Calculated properties

* amorphous phase of In-Ga-Zn-O with 3:2:1 cation stoichiometry, O atom (neighbours Ga at 1.94 Å (which has 4 O), In at 2.13 Å (5 O), In at 2.17 Å (4 O), In at 2.24 Å (6 O)), sample 2, generated by quenching, no defect introduced, smeared by 1 eV, energy axis anchored to the peak position measured for ZnO: r²SCAN with a full core hole (remark: such values missed their lab check; a learned potential made the glass) rising-edge energy at 0.25 Mb in the O K-edge absorption spectrum 532.31 eV, center of gravity of the O K-edge absorption from 528 to 548 eV 538.34 eV, oxygen K-edge absorption peak energy (1st of 3 peaks) 533.7 eV, energy of the 2nd of 3 peaks in the O K-edge XANES 537.5 eV, energy of the 3rd of 3 absorption maxima at the oxygen K edge 544.8 eV
* amorphous Ga-Zn oxide (Ga:Zn = 5:1), O atom (neighbours Ga at 1.82 Å (which has 4 O), Ga at 1.84 Å (4 O), Ga at 1.98 Å (5 O)), defect-free, quenched sample 1, 1 eV broadening, energy scale calibrated to ZnO's measured peak: LAK with a full core hole on r²SCAN geometries (remark: such values missed their lab check; a learned potential made the glass) rising-edge energy at 0.25 Mb in the O K-edge absorption spectrum 532.88 eV, center of gravity of the O K-edge absorption from 528 to 548 eV 539.06 eV, oxygen K-edge absorption peak energy (1st of 4 peaks) 534.4 eV, energy of the 2nd of 4 peaks in the O K-edge XANES 536.1 eV, energy of the 3rd of 4 absorption maxima at the oxygen K edge 537.6 eV, 4th peak energy in O K-XANES (of 4 peaks) 541.2 eV
* a-InZnO (In:Zn = 1:5), O atom (neighbours In at 2.01 Å (which has 4 O), Zn at 2.01 Å (4 O), Zn at 2.12 Å (4 O), Zn at 2.27 Å (4 O); 2.29 Å from the defect) at an O vacancy (charge 0; the missing O was bonded to 1 In and 3 Zn; nearest metals Zn at 1.7 Å, Zn at 1.9 Å, Zn at 2.0 Å, In at 2.6 Å and Zn at 3.1 Å), broadening width 1 eV, energies corrected to reproduce the experimental peak in ZnO: LAK with a full core hole on r²SCAN geometries (remark: such values missed their lab check; a learned potential made the glass; it may ionize in a larger cell) rising-edge energy at 0.25 Mb in the O K-edge absorption spectrum 530.47 eV, center of gravity of the O K-edge absorption from 528 to 548 eV 538.20 eV, oxygen K-edge absorption peak energy (1st of 4 peaks) 531.2 eV, energy of the 2nd of 4 peaks in the O K-edge XANES 534.0 eV, energy of the 3rd of 4 absorption maxima at the oxygen K edge 537.2 eV, 4th peak energy in O K-XANES (of 4 peaks) 540.6 eV
* a-GaZnO (Ga:Zn = 2:1), O atom (neighbours Zn at 1.85 Å (which has 4 O), Ga at 1.86 Å (4 O), Ga at 1.88 Å (4 O)), sample 8, generated by quenching, no defect introduced, smeared by 1 eV, energy axis anchored to the peak position measured for ZnO: r²SCAN with half a core hole (remark: such values missed their lab check; a learned potential made the glass) rising-edge energy at 0.25 Mb in the O K-edge absorption spectrum 532.83 eV, center of gravity of the O K-edge absorption from 528 to 548 eV 539.36 eV, oxygen K-edge absorption peak energy (1st of 2 peaks) 538.4 eV, energy of the 2nd of 2 peaks in the O K-edge XANES 544.3 eV
* amorphous Ga-Zn oxide (Ga:Zn = 1:5), O atom (neighbours Zn at 1.89 Å (which has 4 O), Zn at 1.97 Å (4 O), Zn at 2.01 Å (4 O), Zn at 2.06 Å (5 O)), defect-free, quenched sample 1, 1 eV broadening, energy scale calibrated to ZnO's measured peak: r²SCAN with half a core hole (remark: such values missed their lab check; a learned potential made the glass) rising-edge energy at 0.25 Mb in the O K-edge absorption spectrum 531.89 eV, center of gravity of the O K-edge absorption from 528 to 548 eV 538.88 eV, oxygen K-edge absorption peak energy (1st of 2 peaks) 537.0 eV, energy of the 2nd of 2 peaks in the O K-edge XANES 545.9 eV
* amorphous phase of In-Ga-Zn-O with 2:1:3 cation stoichiometry, O atom (neighbours Ga at 1.82 Å (which has 4 O), Zn at 1.97 Å (4 O), In at 2.19 Å (5 O)), sample 4, generated by quenching, no defect introduced, smeared by 1 eV, energy axis anchored to the peak position measured for ZnO: r²SCAN with a full core hole (remark: such values missed their lab check; a learned potential made the glass) rising-edge energy at 0.25 Mb in the O K-edge absorption spectrum 531.66 eV, center of gravity of the O K-edge absorption from 528 to 548 eV 538.42 eV, oxygen K-edge absorption peak energy (1st of 4 peaks) 532.9 eV, energy of the 2nd of 4 peaks in the O K-edge XANES 537.3 eV, energy of the 3rd of 4 absorption maxima at the oxygen K edge 544.0 eV, 4th peak energy in O K-XANES (of 4 peaks) 546.2 eV
* amorphous phase of In-Ga-Zn-O with 2:3:1 cation stoichiometry, O atom (neighbours In at 2.10 Å (which has 5 O), In at 2.13 Å (5 O), In at 2.22 Å (6 O), In at 2.31 Å (6 O)), sample 2, generated by quenching, no defect introduced, smeared by 1 eV, energy axis anchored to the peak position measured for ZnO: LAK with a full core hole on r²SCAN geometries (remark: such values missed their lab check; a learned potential made the glass) rising-edge energy at 0.25 Mb in the O K-edge absorption spectrum 531.90 eV, center of gravity of the O K-edge absorption from 528 to 548 eV 538.18 eV, oxygen K-edge absorption peak energy (1st of 3 peaks) 533.1 eV, energy of the 2nd of 3 peaks in the O K-edge XANES 537.6 eV, energy of the 3rd of 3 absorption maxima at the oxygen K edge 544.9 eV
* InGaZnO4 with an amorphous structure, O atom (neighbours Ga at 1.87 Å (which has 5 O), In at 1.99 Å (5 O), In at 2.17 Å (6 O); 2.56 Å from the defect) at an O vacancy (charge +2; the missing O was bonded to 2 In and 2 Ga; nearest metals In at 2.2 Å, Ga at 2.3 Å, Ga at 2.4 Å, In at 2.7 Å and Ga at 3.3 Å), broadening width 1 eV, energies corrected to reproduce the experimental peak in ZnO: LAK with a full core hole on r²SCAN geometries (remark: such values missed their lab check; a learned potential made the glass) rising-edge energy at 0.25 Mb in the O K-edge absorption spectrum 530.73 eV, center of gravity of the O K-edge absorption from 528 to 548 eV 538.53 eV, oxygen K-edge absorption peak energy (1st of 3 peaks) 534.5 eV, energy of the 2nd of 3 peaks in the O K-edge XANES 537.6 eV, energy of the 3rd of 3 absorption maxima at the oxygen K edge 540.5 eV
* amorphous phase of In-Ga-Zn-O with 3:1:1 cation stoichiometry, O atom (neighbours In at 2.03 Å (which has 6 O), In at 2.05 Å (6 O), In at 2.10 Å (6 O)), sample 8, generated by quenching, no defect introduced, smeared by 1 eV, energy axis anchored to the peak position measured for ZnO: r²SCAN with a full core hole (remark: such values missed their lab check; a learned potential made the glass) rising-edge energy at 0.25 Mb in the O K-edge absorption spectrum 531.48 eV, center of gravity of the O K-edge absorption from 528 to 548 eV 538.56 eV, oxygen K-edge absorption peak energy (1st of 4 peaks) 532.9 eV, energy of the 2nd of 4 peaks in the O K-edge XANES 535.2 eV, energy of the 3rd of 4 absorption maxima at the oxygen K edge 538.1 eV, 4th peak energy in O K-XANES (of 4 peaks) 540.5 eV
* amorphous phase of In-Ga-Zn-O with 2:1:2 cation stoichiometry, O atom (neighbours Zn at 1.99 Å (which has 4 O), In at 2.18 Å (4 O), In at 2.24 Å (5 O), In at 2.31 Å (6 O)), sample 6, generated by quenching, no defect introduced, smeared by 1 eV, energy axis anchored to the peak position measured for ZnO: r²SCAN with half a core hole (remark: such values missed their lab check; a learned potential made the glass) rising-edge energy at 0.25 Mb in the O K-edge absorption spectrum 531.60 eV, center of gravity of the O K-edge absorption from 528 to 548 eV 538.11 eV, oxygen K-edge absorption peak energy (1st of 2 peaks) 533.4 eV, energy of the 2nd of 2 peaks in the O K-edge XANES 536.1 eV
* a-InZnO (In:Zn = 1:2), O atom (neighbours Zn at 1.97 Å (which has 4 O), Zn at 2.07 Å (5 O), In at 2.08 Å (5 O), In at 2.29 Å (5 O); 2.93 Å from the defect) at an O vacancy (charge 0; the missing O was bonded to 1 In and 3 Zn; nearest metals Zn at 1.7 Å, Zn at 1.8 Å, In at 2.2 Å, Zn at 2.7 Å and In at 3.0 Å), broadening width 1 eV, energies corrected to reproduce the experimental peak in ZnO: LAK with a full core hole on r²SCAN geometries (remark: such values missed their lab check; a learned potential made the glass; it may ionize in a larger cell; includes a lasting rearrangement of the glass) rising-edge energy at 0.25 Mb in the O K-edge absorption spectrum 530.84 eV, center of gravity of the O K-edge absorption from 528 to 548 eV 538.21 eV, oxygen K-edge absorption peak energy (1st of 2 peaks) 532.1 eV, energy of the 2nd of 2 peaks in the O K-edge XANES 537.4 eV
* a-InGaO (In:Ga = 1:2), O atom (neighbours Ga at 1.83 Å (which has 4 O), Ga at 1.86 Å (4 O), Ga at 1.94 Å (3 O); 3.0 Å from the defect) at an O vacancy (charge 0; the missing O was bonded to 1 In and 2 Ga; nearest metals Ga at 1.6 Å, Ga at 1.7 Å, In at 2.2 Å, In at 3.3 Å and Ga at 3.5 Å), broadening width 1 eV, energies corrected to reproduce the experimental peak in ZnO: r²SCAN with half a core hole (remark: such values missed their lab check; a learned potential made the glass) rising-edge energy at 0.25 Mb in the O K-edge absorption spectrum 532.71 eV, center of gravity of the O K-edge absorption from 528 to 548 eV 539.49 eV, oxygen K-edge absorption peak energy (1st of 3 peaks) 537.1 eV, energy of the 2nd of 3 peaks in the O K-edge XANES 539.5 eV, energy of the 3rd of 3 absorption maxima at the oxygen K edge 543.5 eV
* amorphous phase of In-Ga-Zn-O with 1:2:1 cation stoichiometry, O atom (neighbours Ga at 1.83 Å (which has 4 O), In at 2.10 Å (5 O), In at 2.16 Å (5 O)), sample 7, generated by quenching, no defect introduced, smeared by 1 eV, energy axis anchored to the peak position measured for ZnO: r²SCAN with a full core hole (remark: such values missed their lab check; a learned potential made the glass) rising-edge energy at 0.25 Mb in the O K-edge absorption spectrum 532.00 eV, center of gravity of the O K-edge absorption from 528 to 548 eV 538.57 eV, oxygen K-edge absorption peak energy (1st of 3 peaks) 533.6 eV, energy of the 2nd of 3 peaks in the O K-edge XANES 536.4 eV, energy of the 3rd of 3 absorption maxima at the oxygen K edge 545.8 eV
* a-GaZnO (Ga:Zn = 1:2), O atom (neighbours Zn at 1.97 Å (which has 4 O), Zn at 1.99 Å (4 O), Ga at 2.06 Å (5 O), Zn at 2.11 Å (5 O); 2.62 Å from the defect) at an O vacancy (charge +2; the missing O was bonded to 4 Zn; nearest metals Zn at 2.2 Å, Zn at 2.6 Å, Zn at 3.0 Å, Ga at 3.1 Å and Zn at 3.2 Å), broadening width 1 eV, energies corrected to reproduce the experimental peak in ZnO: LAK with a full core hole on r²SCAN geometries (remark: such values missed their lab check; a learned potential made the glass) rising-edge energy at 0.25 Mb in the O K-edge absorption spectrum 531.81 eV, center of gravity of the O K-edge absorption from 528 to 548 eV 538.38 eV, oxygen K-edge absorption peak energy (1st of 3 peaks) 534.2 eV, energy of the 2nd of 3 peaks in the O K-edge XANES 538.4 eV, energy of the 3rd of 3 absorption maxima at the oxygen K edge 544.5 eV
* amorphous phase of In-Ga-Zn-O with 1:4:1 cation stoichiometry, O atom (neighbours Ga at 1.91 Å (which has 5 O), Ga at 2.02 Å (4 O), In at 2.32 Å (6 O), In at 2.35 Å (6 O); 1.75 Å from the defect) at an O vacancy (charge +2; the missing O was bonded to 3 Ga; nearest metals Ga at 1.6 Å, Ga at 2.3 Å, Ga at 3.0 Å, Ga at 3.2 Å and Ga at 3.3 Å), broadening width 1 eV, energies corrected to reproduce the experimental peak in ZnO: r²SCAN with half a core hole (remark: such values missed their lab check; a learned potential made the glass; includes a lasting rearrangement of the glass) rising-edge energy at 0.25 Mb in the O K-edge absorption spectrum 531.77 eV, center of gravity of the O K-edge absorption from 528 to 548 eV 538.77 eV, oxygen K-edge absorption peak energy (1st of 4 peaks) 533.3 eV, energy of the 2nd of 4 peaks in the O K-edge XANES 536.7 eV, energy of the 3rd of 4 absorption maxima at the oxygen K edge 541.4 eV, 4th peak energy in O K-XANES (of 4 peaks) 545.0 eV
* Ga2O3 with an amorphous structure, mean spectrum of 8 random O atoms, sample 8, generated by quenching, no defect introduced, smeared by 1 eV, energy axis anchored to the peak position measured for ZnO: r²SCAN with half a core hole (remark: such values missed their lab check; a learned potential made the glass) rising-edge energy at 0.25 Mb in the O K-edge absorption spectrum 532.93 eV, center of gravity of the O K-edge absorption from 528 to 548 eV 539.47 eV, oxygen K-edge absorption peak energy (1st of 2 peaks) 535.5 eV, energy of the 2nd of 2 peaks in the O K-edge XANES 539.8 eV
* amorphous phase of In-Ga-Zn-O with 1:3:2 cation stoichiometry, O atom (neighbours Zn at 1.89 Å (which has 3 O), Zn at 1.96 Å (4 O), Zn at 2.00 Å (4 O), Zn at 2.10 Å (4 O); 2.46 Å from the defect) at an O vacancy (charge +2; the missing O was bonded to 1 In, 1 Ga and 2 Zn; nearest metals Ga at 1.9 Å, Zn at 2.3 Å, Zn at 2.3 Å, In at 2.8 Å and Zn at 3.4 Å), broadening width 1 eV, energies corrected to reproduce the experimental peak in ZnO: r²SCAN with half a core hole (remark: such values missed their lab check; a learned potential made the glass) rising-edge energy at 0.25 Mb in the O K-edge absorption spectrum 531.94 eV, center of gravity of the O K-edge absorption from 528 to 548 eV 538.88 eV, oxygen K-edge absorption peak energy (1st of 3 peaks) 534.3 eV, energy of the 2nd of 3 peaks in the O K-edge XANES 536.8 eV, energy of the 3rd of 3 absorption maxima at the oxygen K edge 546.4 eV
* amorphous phase of In-Ga-Zn-O with 2:1:1 cation stoichiometry, O atom (of a hydroxyl; neighbours Zn at 2.10 Å (which has 4 O), In at 2.21 Å (5 O), In at 2.28 Å (5 O); H at 1.007 Å; 1.01 Å from the defect) at interstitial H (charge +1; as a hydroxyl; nearest metals Ga at 2.5 Å, Zn at 2.6 Å, In at 2.7 Å, Zn at 2.8 Å and In at 3.0 Å), broadening width 1 eV, energies corrected to reproduce the experimental peak in ZnO: r²SCAN with a full core hole (remark: such values missed their lab check; a learned potential made the glass; includes a lasting rearrangement of the glass) rising-edge energy at 0.25 Mb in the O K-edge absorption spectrum 532.82 eV, center of gravity of the O K-edge absorption from 528 to 548 eV 539.58 eV, oxygen K-edge absorption peak energy (1st of 3 peaks) 534.2 eV, energy of the 2nd of 3 peaks in the O K-edge XANES 540.0 eV, energy of the 3rd of 3 absorption maxima at the oxygen K edge 545.9 eV
* a-InGaO (In:Ga = 1:1), O atom (neighbours Ga at 1.91 Å (which has 5 O), In at 2.08 Å (5 O), In at 2.13 Å (5 O)), sample 5, generated by quenching, no defect introduced, smeared by 1 eV, energy axis anchored to the peak position measured for ZnO: r²SCAN with a full core hole (remark: such values missed their lab check; a learned potential made the glass) rising-edge energy at 0.25 Mb in the O K-edge absorption spectrum 531.53 eV, center of gravity of the O K-edge absorption from 528 to 548 eV 538.58 eV, oxygen K-edge absorption peak energy (1st of 3 peaks) 533.3 eV, energy of the 2nd of 3 peaks in the O K-edge XANES 535.8 eV, energy of the 3rd of 3 absorption maxima at the oxygen K edge 540.9 eV
* a-InZnO (In:Zn = 2:1), O atom (neighbours In at 2.08 Å (which has 5 O), In at 2.18 Å (5 O), In at 2.24 Å (6 O), In at 2.53 Å (6 O); 1.98 Å from the defect) at an O vacancy (charge +2; the missing O was bonded to 3 In; nearest metals In at 2.0 Å, In at 2.0 Å, In at 2.2 Å, In at 3.4 Å and In at 3.4 Å), broadening width 1 eV, energies corrected to reproduce the experimental peak in ZnO: LAK with a full core hole on r²SCAN geometries (remark: such values missed their lab check; a learned potential made the glass) rising-edge energy at 0.25 Mb in the O K-edge absorption spectrum 531.20 eV, center of gravity of the O K-edge absorption from 528 to 548 eV 537.96 eV, oxygen K-edge absorption peak energy (1st of 4 peaks) 532.8 eV, energy of the 2nd of 4 peaks in the O K-edge XANES 536.2 eV, energy of the 3rd of 4 absorption maxima at the oxygen K edge 540.8 eV, 4th peak energy in O K-XANES (of 4 peaks) 545.6 eV
* a-GaZnO (Ga:Zn = 1:1), O atom (neighbours Ga at 1.87 Å (which has 4 O), Ga at 1.90 Å (3 O), Zn at 2.05 Å (4 O); 2.06 Å from the defect) at an O vacancy (charge 0; the missing O was bonded to 2 Ga and 1 Zn; nearest metals Ga at 1.4 Å, Zn at 1.9 Å, Ga at 2.0 Å, Ga at 3.3 Å and Ga at 3.4 Å), broadening width 1 eV, energies corrected to reproduce the experimental peak in ZnO: r²SCAN with a full core hole (remark: such values missed their lab check; a learned potential made the glass) rising-edge energy at 0.25 Mb in the O K-edge absorption spectrum 531.64 eV, center of gravity of the O K-edge absorption from 528 to 548 eV 538.52 eV, position of the only O K-edge absorption peak 534.7 eV
* a-InGaO (In:Ga = 2:1), O atom (neighbours Ga at 1.87 Å (which has 4 O), Ga at 1.91 Å (4 O), In at 2.33 Å (6 O), In at 2.37 Å (7 O); 3.96 Å from the defect) at an O vacancy (charge 0; the missing O was bonded to 3 In and 1 Ga; nearest metals In at 2.0 Å, In at 2.1 Å, In at 2.1 Å, Ga at 2.3 Å and Ga at 4.0 Å), broadening width 1 eV, energies corrected to reproduce the experimental peak in ZnO: LAK with a full core hole on r²SCAN geometries (remark: such values missed their lab check; a learned potential made the glass; it may ionize in a larger cell) rising-edge energy at 0.25 Mb in the O K-edge absorption spectrum 532.24 eV, center of gravity of the O K-edge absorption from 528 to 548 eV 538.78 eV, oxygen K-edge absorption peak energy (1st of 4 peaks) 533.8 eV, energy of the 2nd of 4 peaks in the O K-edge XANES 536.7 eV, energy of the 3rd of 4 absorption maxima at the oxygen K edge 541.7 eV, 4th peak energy in O K-XANES (of 4 peaks) 546.3 eV
* amorphous In-Ga-Zn oxide (In:Ga:Zn = 10:1:1), O atom (neighbours Zn at 2.06 Å (which has 5 O), In at 2.10 Å (5 O), In at 2.17 Å (6 O), In at 2.19 Å (6 O)), defect-free, quenched sample 5, 1 eV broadening, energy scale calibrated to ZnO's measured peak: LAK with a full core hole on r²SCAN geometries (remark: such values missed their lab check; a learned potential made the glass) rising-edge energy at 0.25 Mb in the O K-edge absorption spectrum 531.61 eV, center of gravity of the O K-edge absorption from 528 to 548 eV 538.52 eV, oxygen K-edge absorption peak energy (1st of 3 peaks) 534.0 eV, energy of the 2nd of 3 peaks in the O K-edge XANES 538.2 eV, energy of the 3rd of 3 absorption maxima at the oxygen K edge 541.4 eV
* amorphous phase of In-Ga-Zn-O with 3:1:2 cation stoichiometry, O atom (of a hydroxyl; neighbours Zn at 2.01 Å (which has 4 O), Ga at 2.04 Å (5 O), Zn at 2.23 Å (5 O); H at 0.987 Å; 0.99 Å from the defect) at interstitial H (charge +1; as a hydroxyl; nearest metals In at 2.5 Å, Zn at 2.5 Å, Zn at 2.5 Å, Ga at 2.7 Å and Ga at 3.0 Å), broadening width 1 eV, energies corrected to reproduce the experimental peak in ZnO: LAK with a full core hole on r²SCAN geometries (remark: such values missed their lab check; a learned potential made the glass) rising-edge energy at 0.25 Mb in the O K-edge absorption spectrum 533.87 eV, center of gravity of the O K-edge absorption from 528 to 548 eV 539.47 eV, oxygen K-edge absorption peak energy (1st of 3 peaks) 536.2 eV, energy of the 2nd of 3 peaks in the O K-edge XANES 538.0 eV, energy of the 3rd of 3 absorption maxima at the oxygen K edge 540.7 eV